Simulation summary

We ran SG4 on YVO4 [Cmcm] and found that its energy difference ΔE with respect to the I41/amd phase is 88.91 meV per atom.